crystal & space group & case & theory & remark & result \\
\hline
2-MnP₄(010) & No. 2 & film 10.7 angstroms in thickness & GGA-PBEsol & doubtful & E_vac − EF 5.2 eV \\
Al₂GaInN₄ & No. 111 & Sn_In defect, 1 of 4 replaced & HSE03 & - & calculated largest energy gap near the Fermi level 2.691 eV; calculated occupied-unoccupied gap 0.000 eV \\